Relaxed structures from a DFT study of B on Al's site at the Al core of the 30° Shockley partial in AlAs (F-43m)

They can include metastable forms and reference structures, such as a clean host or a free molecule. Learned potentials proposed many of the starting structures, and made any amorphous part.

The defect in the dipole's cell (Al287As288B), relaxed in r2SCAN:
576
Lattice="21.4726 -19.6914 0.9582 20.3661 19.6914 -0.876 0 0 16.0645" pbc="T T T"
As 12.512 9.422 -0.37
Al 14.847 10.236 -0.251
Al 28.77 10.23 -0.318
As 17.214 6.148 -0.202
As 24.185 6.132 -0.177
Al 26.498 6.944 -0.235
Al 19.541 6.955 -0.172
As 19.512 9.413 -0.186
As 26.464 9.401 -0.238
Al 21.833 10.224 -0.183
As 14.875 12.698 -0.224
Al 17.207 13.511 -0.153
Al 24.146 13.498 -0.18
Al 17.285 3.692 -0.136
Al 24.256 3.675 -0.12
As 21.832 12.683 -0.147
As 17.276 15.967 -0.065
As 24.165 15.958 -0.103
Al 15.238 0.418 0.04
Al 22.07 0.401 0.031
Al 19.605 16.808 -0.042
As 12.993 -0.461 0.126
Al 26.935 -2.861 0.235
Al 13.015 -2.926 0.28
As 29.388 -6.908 0.396
Al 10.744 -6.313 0.462
Al 31.733 -6.017 0.503
As 10.778 -3.9 0.469
As 31.972 -3.509 0.462
As 8.401 -7.018 0.59
Al 6.098 -2.902 0.708
B 34.091 -2.831 0.837
As 6.149 -0.428 0.849
Al 3.91 0.445 0.955
As 34.185 -0.648 1.148
As 41.28 -0.421 1.059
Al 38.979 0.411 1.12
As 4.236 2.889 1.205
Al 6.596 3.69 1.272
As 6.654 6.151 1.375
Al 34.542 3.73 1.465
As 34.584 6.181 1.503
As 32.257 2.938 1.607
Al 8.999 6.94 1.557
Al 29.957 6.997 1.649
Al 11.346 10.265 1.617
As 11.44 2.82 1.666
As 13.705 6.143 1.713
As 29.939 9.445 1.671
As 9.597 -0.616 1.756
Al 13.763 3.683 1.787
Al 27.722 3.679 1.824
As 20.705 6.136 1.844
As 27.662 6.14 1.766
Al 23.023 6.948 1.831
Al 16.036 6.963 1.794
As 16.018 9.425 1.77
As 22.99 9.406 1.821
Al 18.348 10.233 1.821
Al 25.306 10.217 1.779
As 25.296 12.674 1.812
As 30.064 -0.441 1.922
As 18.455 2.865 1.895
As 25.418 2.858 1.893
Al 20.775 3.679 1.905
As 18.36 12.692 1.858
Al 20.683 13.51 1.871
Al 23.053 16.804 1.935
As 23.257 -0.421 2.041
Al 25.564 0.401 2.006
As 20.733 15.97 1.958
As 16.305 -0.415 2.103
Al 11.786 0.404 2.054
Al 18.608 0.411 2.057
As 18.764 -16.82 2.201
Al 21.076 -15.985 2.165
As 21.144 -13.526 2.244
As 21.088 -3.69 2.183
Al 16.44 -2.872 2.212
Al 23.408 -2.876 2.187
Al 16.525 -12.701 2.301
Al 23.467 -12.704 2.254
As 16.531 -10.243 2.329
As 23.496 -10.243 2.283
Al 18.845 -9.425 2.284
Al 25.824 -9.425 2.328
As 18.825 -6.966 2.268
As 25.824 -6.965 2.3
Al 14.182 -6.17 2.349
Al 21.143 -6.148 2.253
As 14.14 -3.709 2.308
As 28.153 -3.685 2.268
Al 30.496 -2.827 2.311
Al 32.243 0.562 2.261
Al 28.155 -6.14 2.372
Al 9.562 -3.018 2.396
As 30.496 -10.273 2.474
Al 11.895 -9.46 2.46
As 11.881 -7.009 2.494
As 32.839 -6.953 2.531
Al 7.239 -6.21 2.61
As 35.1 -3.614 2.601
Al 35.154 -6.105 2.688
As 7.251 -3.757 2.667
Al 7.5 0.415 2.736
Al 37.521 -2.876 2.85
As 2.84 -0.423 2.971
Al 0.548 0.42 3.028
As 37.81 -0.435 3.095
Al 35.483 0.29 3.154
As 7.818 2.826 3.266
As 35.655 2.797 3.413
Al 33.433 6.981 3.531
Al 10.188 3.595 3.607
Al 31.155 3.781 3.643
As 10.181 6.08 3.594
As 31.109 6.222 3.642
As 12.511 9.422 3.648
Al 12.511 6.946 3.699
Al 28.78 10.239 3.694
As 14.942 2.859 3.835
As 28.888 2.851 3.817
As 17.208 6.141 3.816
As 24.19 6.136 3.837
Al 19.536 6.953 3.846
Al 26.502 6.955 3.778
As 19.511 9.413 3.831
As 26.47 9.413 3.777
Al 21.834 10.228 3.834
Al 14.835 10.269 3.753
As 14.844 12.748 3.765
Al 24.159 13.508 3.837
As 21.946 2.859 3.922
Al 17.274 3.681 3.886
Al 24.255 3.677 3.894
As 21.841 12.69 3.869
Al 17.186 13.525 3.858
As 17.202 15.984 3.921
As 24.211 15.974 3.913
As 26.688 -0.427 4.049
Al 22.095 0.403 4.038
Al 28.99 0.375 3.969
Al 19.551 16.806 3.959
As 19.795 -0.418 4.058
Al 15.083 0.41 4.079
As 22.222 -16.811 4.168
Al 17.585 -16.017 4.217
Al 24.552 -15.982 4.179
As 17.611 -3.697 4.215
As 24.596 -3.696 4.214
Al 19.919 -2.874 4.183
Al 26.926 -2.872 4.243
As 12.746 -0.429 4.191
As 17.662 -13.547 4.293
As 24.626 -13.522 4.266
Al 19.977 -12.714 4.259
Al 26.959 -12.706 4.332
As 20 -10.25 4.289
Al 15.375 -9.436 4.348
Al 22.322 -9.428 4.287
As 15.355 -6.98 4.341
As 22.311 -6.968 4.269
Al 17.664 -6.155 4.278
Al 24.638 -6.153 4.294
Al 12.957 -2.885 4.302
As 13.07 -10.266 4.435
As 26.996 -10.242 4.351
As 29.345 -6.949 4.409
As 31.697 -3.597 4.41
Al 29.331 -9.423 4.459
Al 10.689 -6.154 4.487
Al 31.674 -6.084 4.503
As 10.644 -3.661 4.5
As 8.393 -6.998 4.606
Al 6.169 -2.9 4.721
Al 34.066 -2.847 4.762
As 6.435 -0.434 4.815
Al 4.093 0.413 4.941
Al 32.296 0.636 4.86
As 41.202 -0.423 5.084
As 34.434 -0.459 5.246
Al 38.905 0.411 5.153
As 4.266 2.87 5.212
Al 6.613 3.677 5.272
Al 34.57 3.724 5.448
As 6.662 6.141 5.379
As 34.596 6.178 5.516
As 32.282 2.968 5.63
Al 9.003 6.937 5.567
Al 11.343 10.27 5.633
As 11.396 2.791 5.708
As 13.693 6.126 5.734
Al 29.955 6.996 5.668
As 29.939 9.444 5.686
Al 13.739 3.66 5.813
Al 27.716 3.681 5.81
As 27.659 6.141 5.776
Al 23.025 6.947 5.846
Al 16.024 6.964 5.805
As 16.005 9.432 5.775
As 22.988 9.405 5.839
Al 18.34 10.236 5.832
Al 25.304 10.212 5.796
As 25.289 12.668 5.835
As 18.461 2.867 5.91
As 25.413 2.856 5.905
Al 20.78 3.679 5.921
As 20.706 6.137 5.86
As 18.352 12.697 5.863
Al 20.677 13.514 5.88
Al 23.045 16.809 5.93
As 30.285 -0.367 5.961
Al 18.623 0.412 6.041
Al 25.531 0.398 6.038
As 20.718 15.975 5.951
As 16.326 -0.42 6.057
As 23.233 -0.426 6.07
As 18.739 -16.82 6.215
Al 21.058 -15.987 6.181
As 21.085 -3.693 6.205
Al 16.442 -2.877 6.211
Al 23.405 -2.879 6.204
As 21.136 -13.526 6.26
Al 16.531 -12.697 6.315
Al 23.459 -12.7 6.271
As 16.533 -10.24 6.349
As 23.491 -10.239 6.299
Al 18.846 -9.424 6.303
Al 25.821 -9.423 6.347
As 18.824 -6.965 6.29
As 25.822 -6.961 6.319
Al 14.187 -6.175 6.349
Al 21.141 -6.15 6.272
As 14.143 -3.716 6.286
As 28.126 -3.67 6.296
Al 30.451 -2.794 6.343
Al 11.655 0.391 6.273
Al 11.896 -9.464 6.442
As 11.884 -7.015 6.44
Al 28.152 -6.134 6.392
As 30.496 -10.278 6.489
As 32.834 -6.945 6.544
Al 7.232 -6.221 6.638
Al 9.533 -3.015 6.633
As 7.226 -3.774 6.723
Al 35.173 -6.146 6.755
As 35.21 -3.687 6.822
Al 37.562 -2.879 6.925
As 2.865 -0.416 6.914
Al 0.565 0.419 6.993
Al 7.365 0.439 6.959
As 37.769 -0.423 7.166
As 9.538 -0.607 7.255
Al 35.472 0.43 7.29
As 7.779 2.86 7.304
As 35.663 2.888 7.458
Al 33.431 6.99 7.541
Al 10.164 3.612 7.639
Al 31.126 3.744 7.644
As 10.172 6.091 7.614
As 31.116 6.197 7.653
Al 12.505 6.95 7.716
As 12.51 9.424 7.665
Al 28.772 10.226 7.709
As 14.965 2.864 7.848
As 28.855 2.88 7.825
As 17.209 6.159 7.83
Al 26.5 6.942 7.795
As 19.504 9.42 7.846
As 26.465 9.399 7.793
Al 14.844 10.245 7.784
Al 21.827 10.229 7.849
As 14.866 12.708 7.812
Al 29.033 0.431 7.912
As 21.946 2.856 7.941
Al 17.283 3.7 7.896
Al 24.259 3.673 7.912
As 24.186 6.13 7.854
Al 19.537 6.961 7.86
As 21.822 12.689 7.885
Al 17.2 13.517 7.88
Al 24.139 13.5 7.853
As 24.152 15.96 7.93
As 26.731 -0.414 8.037
As 17.256 15.975 7.965
Al 19.591 16.807 7.988
As 19.761 -0.415 8.082
Al 15.238 0.419 8.072
Al 22.072 0.399 8.065
As 22.225 -16.812 8.172
Al 17.605 -15.99 8.245
Al 24.557 -15.985 8.182
As 17.597 -3.69 8.234
As 24.589 -3.691 8.235
Al 19.911 -2.871 8.202
As 12.993 -0.46 8.159
As 17.671 -13.527 8.313
As 24.628 -13.525 8.272
Al 19.984 -12.704 8.278
Al 26.964 -12.717 8.341
As 20.006 -10.243 8.307
Al 22.326 -9.424 8.306
As 22.314 -6.965 8.286
Al 17.655 -6.15 8.297
Al 24.639 -6.149 8.312
Al 13.016 -2.926 8.312
Al 26.913 -2.862 8.268
As 26.996 -10.25 8.365
Al 15.366 -9.429 8.365
As 15.341 -6.97 8.36
As 29.341 -6.952 8.426
As 31.693 -3.599 8.423
As 13.052 -10.242 8.45
Al 29.329 -9.428 8.473
Al 10.745 -6.314 8.494
Al 31.669 -6.082 8.52
As 10.778 -3.901 8.501
As 8.402 -7.021 8.62
Al 6.089 -2.903 8.741
Al 34.046 -2.819 8.863
As 6.146 -0.428 8.881
Al 3.906 0.443 8.986
As 41.28 -0.422 9.091
As 34.212 -0.375 9.241
Al 38.981 0.412 9.152
As 4.234 2.887 9.238
Al 6.594 3.688 9.305
As 6.653 6.149 9.408
Al 34.547 3.746 9.495
As 34.588 6.195 9.535
Al 8.999 6.939 9.591
As 11.44 2.822 9.699
As 32.239 3.017 9.651
As 13.704 6.147 9.746
Al 29.959 7 9.676
As 29.941 9.447 9.7
Al 11.344 10.274 9.65
As 9.595 -0.616 9.788
Al 13.763 3.686 9.82
As 27.665 6.14 9.797
Al 16.033 6.975 9.83
As 16.009 9.44 9.814
Al 25.306 10.216 9.809
As 25.295 12.674 9.842
As 18.456 2.867 9.925
As 25.423 2.857 9.926
Al 20.776 3.68 9.936
Al 27.727 3.678 9.856
As 20.705 6.137 9.874
Al 23.024 6.949 9.862
As 22.99 9.407 9.851
Al 18.342 10.24 9.856
As 18.35 12.701 9.896
Al 20.675 13.515 9.907
As 30.084 -0.431 9.953
Al 25.57 0.4 10.043
As 20.713 15.975 9.999
Al 23.04 16.804 9.97
As 16.305 -0.414 10.135
As 23.262 -0.421 10.076
Al 11.785 0.405 10.087
Al 18.609 0.413 10.088
As 18.76 -16.817 10.232
Al 21.074 -15.986 10.197
As 21.092 -3.689 10.22
Al 16.442 -2.872 10.243
Al 23.413 -2.874 10.23
As 21.144 -13.525 10.276
Al 16.529 -12.691 10.334
Al 23.467 -12.705 10.287
As 23.493 -10.244 10.317
Al 18.848 -9.42 10.318
As 18.828 -6.962 10.302
As 25.816 -6.968 10.336
Al 21.146 -6.146 10.288
As 14.142 -3.708 10.34
As 28.106 -3.688 10.319
Al 32.217 0.668 10.327
As 16.534 -10.235 10.361
Al 25.82 -9.428 10.362
Al 14.183 -6.169 10.381
Al 28.144 -6.145 10.411
Al 9.561 -3.019 10.426
Al 30.427 -2.828 10.36
As 30.495 -10.274 10.508
Al 11.898 -9.461 10.491
As 11.883 -7.01 10.525
As 32.838 -6.94 10.56
Al 7.238 -6.211 10.64
As 7.249 -3.759 10.696
Al 35.178 -6.143 10.776
Al 7.498 0.416 10.767
As 35.225 -3.685 10.891
Al 37.579 -2.884 10.947
As 2.839 -0.423 11.005
As 37.823 -0.43 11.136
Al 0.548 0.42 11.061
Al 35.525 0.378 11.223
As 7.818 2.827 11.298
As 35.668 2.857 11.465
Al 10.188 3.597 11.64
As 10.182 6.082 11.628
Al 33.438 6.986 11.568
Al 31.145 3.824 11.691
As 31.105 6.256 11.685
Al 12.511 6.951 11.732
As 12.511 9.429 11.683
Al 28.782 10.238 11.725
As 17.209 6.14 11.846
Al 26.504 6.956 11.808
As 26.471 9.414 11.807
Al 14.835 10.272 11.816
As 14.943 2.859 11.866
As 28.892 2.857 11.854
Al 17.275 3.681 11.916
Al 24.257 3.678 11.925
As 24.191 6.136 11.867
Al 19.537 6.953 11.877
As 19.512 9.413 11.861
Al 21.835 10.228 11.864
As 21.842 12.69 11.899
As 14.841 12.751 11.866
Al 17.185 13.525 11.909
Al 24.16 13.508 11.867
As 24.211 15.974 11.942
Al 29.005 0.379 12.002
As 21.948 2.86 11.953
As 17.206 15.983 12.023
Al 19.554 16.807 12.023
As 19.796 -0.416 12.089
As 26.701 -0.42 12.087
Al 15.083 0.41 12.11
Al 22.097 0.405 12.07
As 22.22 -16.81 12.201
Al 24.551 -15.98 12.212
As 17.612 -3.695 12.248
Al 19.92 -2.872 12.217
As 12.746 -0.429 12.223
Al 17.602 -15.993 12.254
As 17.672 -13.528 12.327
As 24.628 -13.52 12.299
Al 19.986 -12.704 12.292
As 20.006 -10.241 12.323
Al 22.327 -9.422 12.322
As 22.316 -6.962 12.304
Al 17.666 -6.152 12.312
Al 24.644 -6.148 12.334
As 24.605 -3.69 12.263
Al 12.957 -2.885 12.332
Al 26.938 -2.864 12.311
Al 26.961 -12.703 12.365
As 26.998 -10.238 12.384
Al 15.378 -9.432 12.382
As 15.357 -6.977 12.374
As 29.349 -6.941 12.443
As 31.716 -3.584 12.439
As 13.073 -10.261 12.47
Al 29.333 -9.416 12.491
Al 10.69 -6.154 12.517
Al 31.678 -6.07 12.537
As 10.644 -3.661 12.531
As 8.394 -6.998 12.636
Al 6.169 -2.9 12.751
As 6.435 -0.434 12.847
Al 34.072 -2.838 12.938
Al 32.29 0.677 12.916
Al 4.094 0.415 12.973
As 41.21 -0.421 13.123
Al 38.916 0.416 13.188
As 4.268 2.873 13.244
As 34.432 -0.431 13.264
Al 6.614 3.681 13.304
As 6.665 6.147 13.412
Al 34.576 3.736 13.509
As 34.6 6.188 13.559
Al 9.005 6.945 13.6
As 11.396 2.791 13.74
As 32.282 3.007 13.67
Al 29.953 7.006 13.714
As 29.938 9.452 13.724
Al 11.348 10.281 13.667
Al 13.739 3.658 13.844
Al 27.716 3.685 13.845
As 13.694 6.125 13.765
As 27.659 6.146 13.811
Al 16.028 6.953 13.839
As 16.016 9.416 13.815
Al 25.306 10.212 13.827
As 18.461 2.865 13.939
As 25.413 2.86 13.939
As 20.707 6.135 13.89
Al 23.026 6.947 13.877
As 22.99 9.404 13.868
Al 18.347 10.229 13.867
As 18.363 12.689 13.9
As 25.292 12.668 13.864
Al 20.686 13.51 13.915
As 30.299 -0.355 14.003
Al 20.78 3.679 13.951
As 20.737 15.971 13.994
Al 23.058 16.81 13.965
As 16.326 -0.421 14.088
As 23.235 -0.423 14.102
Al 18.623 0.411 14.072
Al 25.533 0.403 14.072
Al 21.061 -15.983 14.217
As 21.086 -3.69 14.24
Al 16.441 -2.877 14.243
Al 23.406 -2.875 14.244
As 18.742 -16.815 14.252
As 21.141 -13.522 14.294
Al 23.464 -12.693 14.305
As 23.5 -10.232 14.333
Al 18.848 -9.421 14.337
As 18.826 -6.963 14.324
Al 21.143 -6.147 14.306
As 14.142 -3.716 14.317
Al 11.656 0.39 14.305
Al 16.535 -12.692 14.352
As 16.536 -10.235 14.384
Al 25.831 -9.411 14.382
As 25.841 -6.947 14.355
Al 14.186 -6.174 14.381
Al 28.176 -6.111 14.434
As 28.201 -3.646 14.354
Al 30.564 -2.768 14.427
As 30.501 -10.267 14.521
Al 11.896 -9.462 14.476
As 11.884 -7.013 14.472
As 32.837 -6.929 14.58
Al 7.234 -6.222 14.669
Al 9.534 -3.015 14.664
Al 35.149 -6.082 14.846
As 7.228 -3.774 14.752
As 2.87 -0.414 14.948
Al 37.524 -2.864 15.018
Al 0.571 0.423 15.029
Al 7.367 0.44 14.99
As 35.109 -3.585 15.114
As 37.775 -0.414 15.199
As 9.539 -0.607 15.287
Al 35.453 0.368 15.338
As 7.78 2.861 15.335
As 35.652 2.841 15.51
As 10.173 6.092 15.645
Al 33.428 6.993 15.579
Al 10.165 3.613 15.67
Al 31.131 3.74 15.694
As 31.116 6.195 15.696
Al 12.507 6.947 15.746
Al 29.032 0.437 15.946
As 14.965 2.861 15.879
As 28.855 2.885 15.86
As 21.944 2.857 15.972
As 19.759 -0.414 16.114
As 26.732 -0.412 16.069
As 22.231 -16.808 16.206
Al 24.562 -15.978 16.214
Al 19.906 -2.871 16.233
Al 17.593 -16.009 16.284
As 17.667 -13.541 16.347
As 24.636 -13.516 16.305
Al 19.981 -12.71 16.311
As 20.006 -10.247 16.339
Al 22.327 -9.424 16.338
As 22.319 -6.964 16.318
Al 17.653 -6.15 16.329
Al 24.644 -6.145 16.344
As 17.593 -3.69 16.266
As 24.604 -3.687 16.266
Al 26.972 -12.704 16.374
As 27.014 -10.231 16.397
Al 15.365 -9.429 16.399
As 15.34 -6.97 16.393
As 13.051 -10.24 16.485
Al 29.35 -9.396 16.505
